Relaxed structures from a DFT study of interstitial Mg at the perfect screw dislocation in Si (Fd-3m)

They can include metastable forms and reference structures, such as a clean host or a free molecule. Learned potentials proposed many of the starting structures, and made any amorphous part.

The defect in the dipole's cell (MgSi576, charge +2), relaxed in r2SCAN:
577
Lattice="20.3435 -18.8596 1.9249 19.8426 18.8596 -1.9245 0 0 15.3992" pbc="T T T"
Si 28.891 9.819 -0.957
Si 13.287 8.963 -0.689
Si 26.656 9.083 -0.733
Si 13.279 6.608 -0.625
Si 15.506 9.772 -0.551
Si 24.412 13.011 -0.573
Si 17.762 5.879 -0.46
Si 24.437 5.95 -0.533
Si 19.973 9.043 -0.491
Si 22.194 9.85 -0.533
Si 15.508 12.129 -0.519
Si 22.189 12.207 -0.482
Si 19.979 6.687 -0.449
Si 17.725 12.934 -0.443
Si 17.787 3.526 -0.32
Si 17.705 15.288 -0.312
Si 19.915 16.106 -0.291
Si 13.567 -0.453 0.048
Si 15.73 0.366 -0.029
Si 39.065 0.386 0.01
Si 19.853 18.457 -0.044
Si 5.597 0.44 0.08
Si 28.801 0.539 0.28
Si 13.499 -2.812 0.358
Si 26.932 -2.762 0.371
Si 5.487 2.784 0.358
Si 34.532 3.471 0.388
Si 32.313 2.651 0.508
Si 11.315 -3.702 0.643
Si 7.718 3.505 0.608
Si 11.306 -6.02 0.717
Si 7.712 5.879 0.703
Si 29.155 -6.677 0.838
Si 30.022 6.68 0.845
Si 30.023 9.037 0.921
Si 9.054 -6.683 1.044
Si 9.926 6.647 1.05
Si 9.93 9.01 0.97
Si 31.367 -5.908 1.186
Si 27.78 3.71 1.243
Si 27.768 6.028 1.171
Si 12.164 9.756 1.192
Si 25.546 9.854 1.241
Si 31.362 -3.534 1.281
Si 12.203 2.677 1.349
Si 14.409 5.845 1.347
Si 25.545 12.218 1.302
Si 6.763 -2.664 1.378
Si 16.631 6.647 1.44
Si 23.32 6.716 1.407
Si 16.627 9.003 1.391
Si 23.318 9.073 1.375
Si 18.846 9.808 1.433
Si 14.386 12.911 1.394
Si 4.544 -3.486 1.501
Si 33.592 -2.802 1.532
Si 25.57 2.903 1.524
Si 14.423 3.487 1.493
Si 21.102 5.911 1.483
Si 18.84 12.163 1.477
Si 21.057 12.97 1.466
Si 10.284 -0.55 1.602
Si 18.91 2.741 1.639
Si 21.12 3.554 1.616
Si 21.029 15.323 1.606
Si 33.481 -0.458 1.808
Si 25.509 0.563 1.836
Si 23.32 -0.363 1.92
Si 2.199 0.416 1.907
Si 12.403 0.353 1.883
Si 18.98 0.391 1.905
Si 35.705 0.361 1.909
Si 16.775 -0.431 1.954
Si 6.676 -0.34 2.027
Si 19.159 -16.122 2.18
Si 21.37 -15.308 2.201
Si 21.143 -3.59 2.201
Si 16.821 -2.783 2.185
Si 23.332 -2.793 2.223
Si 21.347 -12.954 2.332
Si 19.067 -6.717 2.337
Si 21.292 -5.934 2.347
Si 14.611 -3.59 2.289
Mg 25.667 -1.943 2.338
Si 35.659 2.704 2.264
Si 4.362 3.571 2.284
Si 16.881 -12.224 2.372
Si 23.566 -12.155 2.408
Si 16.868 -9.868 2.423
Si 23.563 -9.797 2.44
Si 19.09 -9.071 2.38
Si 14.629 -5.944 2.419
Si 14.658 -13.026 2.462
Si 25.793 -6.644 2.512
Si 10.152 -2.773 2.51
Si 12.415 -9.088 2.622
Si 25.786 -9 2.577
Si 12.414 -6.74 2.63
Si 28.071 -3.516 2.601
Si 31.172 3.495 2.554
Si 28.027 -5.885 2.705
Si 8.813 2.866 2.654
Si 31.158 5.859 2.696
Si 28.864 0.6 2.795
Si 8.71 0.56 2.931
Si 28.893 9.832 2.901
Si 7.934 -5.865 3.035
Si 11.06 5.846 3.043
Si 32.516 -6.753 3.109
Si 28.924 2.901 3.092
Si 26.662 9.081 3.146
Si 7.945 -3.497 3.155
Si 30.271 -2.757 3.23
Si 11.061 3.48 3.183
Si 13.284 6.633 3.231
Si 26.663 6.724 3.161
Si 13.28 8.995 3.167
Si 24.436 5.952 3.333
Si 15.506 9.78 3.299
Si 22.191 9.843 3.314
Si 15.501 12.136 3.331
Si 24.409 13.001 3.265
Si 34.72 -3.593 3.449
Si 17.755 5.872 3.388
Si 19.974 6.68 3.398
Si 19.971 9.037 3.356
Si 22.187 12.199 3.364
Si 17.719 12.941 3.409
Si 3.395 -2.718 3.483
Si 15.561 2.699 3.474
Si 17.776 3.516 3.526
Si 24.444 3.598 3.474
Si 17.697 15.297 3.542
Si 36.93 -2.785 3.552
Si 22.238 2.774 3.561
Si 19.907 16.109 3.564
Si 3.242 -0.378 3.821
Si 36.878 -0.432 3.783
Si 26.865 -0.21 3.819
Si 15.602 0.357 3.83
Si 22.281 0.422 3.845
Si 39.085 0.385 3.834
Si 19.833 18.458 3.83
Si 13.377 -0.46 3.93
Si 20.09 -0.399 3.858
Si 5.407 0.435 3.899
Si 32.516 0.362 3.857
Si 22.496 -16.095 4.1
Si 18.034 -15.346 4.138
Si 17.927 -3.574 4.129
Si 20.132 -2.747 4.127
Si 30.398 -0.542 4.15
Si 13.485 -2.804 4.208
Si 5.473 2.793 4.21
Si 18.006 -12.99 4.276
Si 24.688 -12.935 4.335
Si 20.228 -12.185 4.267
Si 20.216 -9.828 4.309
Si 15.749 -6.729 4.332
Si 22.428 -6.668 4.306
Si 17.966 -5.929 4.259
Si 24.616 -3.528 4.3
Si 34.526 3.489 4.252
Si 13.545 -12.238 4.434
Si 15.757 -9.085 4.364
Si 22.441 -9.028 4.351
Si 24.664 -5.889 4.398
Si 32.304 2.685 4.392
Si 26.911 -12.157 4.506
Si 13.538 -9.886 4.501
Si 26.913 -9.803 4.52
Si 11.254 -3.526 4.458
Si 26.925 -2.676 4.463
Si 7.658 3.681 4.494
Si 11.265 -5.9 4.554
Si 7.671 6 4.569
Si 29.159 -6.696 4.695
Si 30.023 6.658 4.689
Si 29.143 -9.055 4.765
Si 9.935 9.019 4.822
Si 30.019 9.02 4.765
Si 9.049 -6.665 4.903
Si 9.924 6.661 4.894
Si 31.408 -6.026 5.018
Si 27.806 5.898 5.038
Si 31.426 -3.707 5.098
Si 27.818 3.524 5.141
Si 12.162 9.773 5.069
Si 25.53 9.878 5.09
Si 6.772 -2.696 5.198
Si 12.213 2.647 5.226
Si 14.409 5.831 5.193
Si 16.628 9 5.238
Si 23.311 9.076 5.226
Si 25.53 12.23 5.155
Si 4.551 -3.502 5.338
Si 14.431 3.469 5.346
Si 21.095 5.912 5.332
Si 16.631 6.642 5.29
Si 23.31 6.721 5.262
Si 18.849 9.807 5.281
Si 18.845 12.164 5.322
Si 14.387 12.912 5.253
Si 21.064 12.974 5.313
Si 33.609 -2.809 5.378
Si 25.581 2.815 5.397
Si 8.69 0.53 5.451
Si 18.902 2.74 5.484
Si 21.113 3.556 5.465
Si 21.041 15.33 5.45
Si 33.673 -0.452 5.693
Si 6.572 -0.373 5.732
Si 18.962 0.389 5.734
Si 25.667 0.477 5.724
Si 16.773 -0.434 5.758
Si 23.454 -0.368 5.769
Si 2.197 0.414 5.806
Si 35.837 0.363 5.768
Si 12.3 0.322 5.876
Si 19.167 -16.126 6.025
Si 21.378 -15.317 6.047
Si 16.812 -2.784 6.031
Si 14.605 -3.596 6.135
Si 21.274 -3.539 6.069
Si 23.482 -2.703 6.141
Si 35.68 2.702 6.107
Si 4.358 3.57 6.14
Si 21.353 -12.962 6.18
Si 16.885 -12.213 6.225
Si 19.097 -9.055 6.234
Si 19.085 -6.699 6.193
Si 21.306 -5.894 6.206
Si 14.663 -13.014 6.324
Si 23.572 -12.162 6.257
Si 16.875 -9.856 6.276
Si 23.563 -9.806 6.291
Si 14.627 -5.95 6.261
Si 12.408 -9.088 6.444
Si 25.792 -9.032 6.423
Si 12.405 -6.732 6.432
Si 25.787 -6.671 6.37
Si 8.822 2.752 6.361
Si 31.13 3.487 6.436
Si 28.056 -3.543 6.485
Si 10.161 -2.883 6.504
Si 28.017 -5.905 6.553
Si 31.138 5.856 6.555
Si 30.368 -0.573 6.67
Si 28.891 9.818 6.745
Si 10.266 -0.578 6.781
Si 7.917 -5.86 6.895
Si 30.294 -2.88 6.946
Si 11.045 5.841 6.885
Si 32.51 -6.732 7.007
Si 7.914 -3.496 7.034
Si 11.03 3.474 7.004
Si 26.653 6.734 6.962
Si 13.288 8.963 7.01
Si 26.656 9.082 6.968
Si 28.923 2.765 7.084
Si 13.28 6.608 7.074
Si 15.506 9.771 7.148
Si 24.411 13.011 7.127
Si 17.762 5.879 7.24
Si 24.436 5.943 7.174
Si 19.973 9.043 7.208
Si 22.193 9.85 7.167
Si 15.508 12.129 7.18
Si 22.188 12.208 7.217
Si 34.716 -3.594 7.305
Si 3.415 -2.72 7.324
Si 15.578 2.707 7.333
Si 24.442 3.591 7.311
Si 19.979 6.686 7.251
Si 17.725 12.934 7.256
Si 36.924 -2.783 7.413
Si 22.234 2.775 7.405
Si 17.787 3.525 7.381
Si 17.706 15.288 7.387
Si 19.915 16.106 7.408
Si 32.405 0.328 7.564
Si 22.279 0.423 7.644
Si 13.568 -0.453 7.748
Si 3.372 -0.377 7.679
Si 20.075 -0.402 7.687
Si 26.675 -0.363 7.736
Si 36.877 -0.434 7.683
Si 15.731 0.366 7.672
Si 39.066 0.386 7.709
Si 19.853 18.457 7.655
Si 5.597 0.439 7.78
Si 22.489 -16.093 7.961
Si 18.046 -15.339 7.983
Si 17.933 -3.567 7.973
Si 20.143 -2.751 7.953
Si 28.794 0.542 7.993
Si 18.014 -12.986 8.123
Si 20.232 -12.183 8.112
Si 17.96 -5.923 8.106
Si 24.642 -3.515 8.103
Si 13.498 -2.811 8.06
Si 5.487 2.783 8.057
Si 34.531 3.473 8.089
Si 24.69 -12.935 8.194
Si 20.221 -9.828 8.156
Si 15.751 -9.083 8.215
Si 22.442 -9.027 8.199
Si 15.741 -6.726 8.183
Si 22.433 -6.671 8.151
Si 24.654 -5.872 8.245
Si 32.313 2.652 8.211
Si 13.528 -12.229 8.288
Si 13.523 -9.865 8.349
Si 11.314 -3.702 8.343
Si 26.856 -2.691 8.252
Si 7.718 3.504 8.307
Si 26.906 -12.138 8.405
Si 26.911 -9.788 8.399
Si 11.305 -6.021 8.418
Si 7.712 5.877 8.403
Si 29.157 -6.688 8.548
Si 30.017 6.674 8.546
Si 29.148 -9.051 8.619
Si 30.022 9.033 8.621
Si 9.053 -6.683 8.744
Si 9.928 6.642 8.749
Si 9.933 9.004 8.669
Si 31.368 -5.909 8.887
Si 27.753 3.694 8.947
Si 27.765 6.012 8.872
Si 12.166 9.754 8.892
Si 25.545 9.854 8.941
Si 31.373 -3.535 8.992
Si 12.203 2.677 9.049
Si 14.409 5.845 9.046
Si 25.544 12.218 9.002
Si 6.762 -2.664 9.078
Si 16.631 6.646 9.14
Si 23.32 6.718 9.109
Si 16.627 9.002 9.09
Si 23.317 9.074 9.075
Si 18.846 9.807 9.133
Si 14.387 12.91 9.094
Si 4.544 -3.486 9.2
Si 33.599 -2.802 9.234
Si 25.568 2.806 9.233
Si 14.423 3.487 9.192
Si 21.102 5.91 9.183
Si 18.84 12.163 9.176
Si 21.056 12.971 9.166
Si 10.285 -0.55 9.302
Si 18.911 2.739 9.339
Si 21.12 3.554 9.317
Si 21.029 15.324 9.306
Si 33.482 -0.458 9.51
Si 23.334 -0.38 9.62
Si 2.199 0.416 9.606
Si 12.404 0.354 9.582
Si 18.982 0.389 9.605
Si 25.494 0.449 9.555
Si 35.705 0.361 9.61
Si 16.777 -0.431 9.654
Si 6.676 -0.34 9.727
Si 19.16 -16.122 9.88
Si 21.371 -15.308 9.901
Si 21.27 -3.545 9.906
Si 16.824 -2.784 9.884
Si 21.347 -12.954 10.031
Si 19.082 -6.705 10.037
Si 21.3 -5.898 10.047
Si 14.613 -3.59 9.989
Si 23.478 -2.722 9.952
Si 35.659 2.704 9.964
Si 4.362 3.571 9.983
Si 16.883 -12.221 10.072
Si 23.566 -12.154 10.107
Si 16.873 -9.864 10.122
Si 23.565 -9.797 10.139
Si 19.094 -9.061 10.08
Si 14.628 -5.944 10.118
Si 14.659 -13.024 10.163
Si 25.792 -6.638 10.211
Si 10.151 -2.773 10.21
Si 12.414 -9.089 10.322
Si 25.785 -8.993 10.276
Si 12.414 -6.742 10.329
Si 28.054 -3.507 10.27
Si 31.159 3.486 10.255
Si 28.028 -5.874 10.399
Si 8.813 2.865 10.354
Si 31.154 5.851 10.394
Si 28.812 0.57 10.511
Si 8.71 0.56 10.631
Si 28.893 9.832 10.6
Si 7.934 -5.865 10.735
Si 11.061 5.846 10.744
Si 32.518 -6.755 10.809
Si 28.912 2.875 10.784
Si 26.662 9.08 10.845
Si 7.944 -3.497 10.854
Si 30.256 -2.769 10.925
Si 11.061 3.48 10.883
Si 13.284 6.633 10.931
Si 26.661 6.723 10.857
Si 13.281 8.995 10.867
Si 24.438 5.943 11.029
Si 15.506 9.779 11
Si 22.19 9.844 11.013
Si 15.502 12.135 11.031
Si 24.408 13.002 10.965
Si 34.725 -3.594 11.149
Si 17.755 5.872 11.088
Si 19.974 6.681 11.097
Si 19.97 9.037 11.056
Si 22.187 12.201 11.064
Si 17.719 12.941 11.109
Si 3.395 -2.717 11.182
Si 15.561 2.699 11.174
Si 17.776 3.516 11.225
Si 24.45 3.588 11.152
Si 17.697 15.297 11.243
Si 36.934 -2.785 11.252
Si 22.242 2.775 11.261
Si 19.907 16.109 11.265
Si 26.778 -0.33 11.415
Si 3.242 -0.378 11.521
Si 36.879 -0.432 11.483
Si 15.603 0.357 11.529
Si 22.281 0.425 11.524
Si 39.085 0.385 11.534
Si 19.833 18.458 11.53
Si 13.378 -0.46 11.63
Si 20.095 -0.401 11.558
Si 5.407 0.435 11.599
Si 32.507 0.358 11.555
Si 22.496 -16.095 11.8
Si 18.034 -15.346 11.838
Si 17.941 -3.573 11.822
Si 20.15 -2.753 11.795
Si 30.388 -0.546 11.83
Si 24.633 -3.501 11.929
Si 13.484 -2.804 11.905
Si 5.473 2.793 11.909
Si 18.007 -12.99 11.975
Si 24.688 -12.936 12.034
Si 20.227 -12.184 11.966
Si 20.218 -9.827 12.006
Si 22.441 -9.026 12.048
Si 15.75 -6.729 12.03
Si 22.433 -6.668 11.993
Si 17.967 -5.927 11.954
Si 26.846 -2.663 12.019
Si 34.524 3.488 11.95
Si 13.541 -12.241 12.133
Si 15.756 -9.085 12.063
Si 24.655 -5.861 12.087
Si 32.303 2.682 12.087
Si 26.911 -12.158 12.205
Si 13.537 -9.888 12.2
Si 26.913 -9.804 12.216
Si 11.253 -3.526 12.156
Si 7.658 3.682 12.194
Si 11.264 -5.9 12.253
Si 7.671 6 12.268
Si 29.16 -6.706 12.379
Si 30.022 6.656 12.385
Si 29.145 -9.061 12.461
Si 9.934 9.02 12.522
Si 30.019 9.019 12.463
Si 9.049 -6.665 12.602
Si 9.923 6.662 12.596
Si 31.407 -6.028 12.717
Si 27.806 5.895 12.733
Si 31.431 -3.708 12.783
Si 27.814 3.52 12.826
Si 12.162 9.773 12.769
Si 25.53 9.878 12.788
Si 6.772 -2.696 12.898
Si 12.213 2.647 12.927
Si 14.409 5.831 12.894
Si 16.628 9 12.939
Si 23.312 9.077 12.924
Si 25.53 12.231 12.855
Si 4.551 -3.502 13.038
Si 14.431 3.469 13.046
Si 21.095 5.913 13.032
Si 16.63 6.642 12.99
Si 23.31 6.721 12.953
Si 18.849 9.807 12.981
Si 18.845 12.164 13.022
Si 14.387 12.912 12.953
Si 21.064 12.974 13.013
Si 33.611 -2.811 13.076
Si 25.583 2.8 13.075
Si 8.69 0.53 13.151
Si 18.903 2.741 13.183
Si 21.112 3.558 13.159
Si 21.041 15.33 13.151
Si 33.67 -0.453 13.388
Si 6.572 -0.373 13.432
Si 23.46 -0.367 13.448
Si 18.964 0.39 13.428
Si 25.679 0.454 13.351
Si 16.774 -0.433 13.458
Si 2.197 0.414 13.505
Si 35.835 0.362 13.468
Si 12.299 0.323 13.576
Si 19.167 -16.126 13.724
Si 21.379 -15.317 13.746
Si 16.81 -2.784 13.717
Si 14.603 -3.596 13.831
Si 21.271 -3.542 13.75
Si 23.48 -2.71 13.78
Si 35.679 2.702 13.805
Si 4.359 3.57 13.84
Si 21.353 -12.962 13.879
Si 16.884 -12.214 13.924
Si 19.096 -9.056 13.931
Si 19.084 -6.701 13.888
Si 21.304 -5.897 13.893
Si 14.662 -13.015 14.023
Si 23.573 -12.162 13.956
Si 16.874 -9.858 13.974
Si 23.564 -9.806 13.985
Si 25.786 -6.667 14.044
Si 14.627 -5.95 13.958
Si 28.086 -3.554 13.975
Si 12.407 -9.089 14.143
Si 25.793 -9.03 14.118
Si 12.404 -6.732 14.13
Si 8.822 2.752 14.061
Si 31.132 3.485 14.131
Si 28.019 -5.907 14.233
Si 10.161 -2.883 14.203
Si 30.371 -0.576 14.347
Si 31.136 5.855 14.252
Si 10.266 -0.578 14.481
Si 7.917 -5.86 14.594
Si 30.289 -2.88 14.626
Si 11.044 5.842 14.585
Si 32.509 -6.732 14.705
Si 7.914 -3.496 14.733
Si 11.029 3.475 14.704
Si 26.655 6.736 14.656
Si 28.921 2.766 14.77
Si 34.714 -3.595 15.004
Si 3.415 -2.719 15.024
Si 15.578 2.707 15.033
Si 24.437 3.596 14.976
Si 36.923 -2.783 15.114
Si 22.232 2.778 15.103
Si 32.403 0.326 15.261
Si 22.285 0.423 15.317
Si 3.372 -0.377 15.379
Si 20.074 -0.396 15.387
Si 26.677 -0.358 15.398
Si 36.877 -0.434 15.382
Si 20.118 -2.749 15.618
Si 22.49 -16.093 15.661
Si 18.045 -15.34 15.682
Si 17.914 -3.571 15.665
Si 24.609 -3.552 15.741
Si 18.013 -12.987 15.822
Si 20.232 -12.185 15.811
Si 22.425 -6.678 15.839
Si 17.958 -5.927 15.801
Si 24.69 -12.934 15.894
Si 20.218 -9.83 15.853
Si 15.749 -9.085 15.913
Si 22.441 -9.034 15.896
Si 15.738 -6.728 15.881
Si 24.656 -5.902 15.937
Si 13.527 -12.23 15.986
Si 13.521 -9.866 16.047
Si 26.906 -12.137 16.104
Si 26.911 -9.786 16.094
Si 29.145 -9.043 16.317
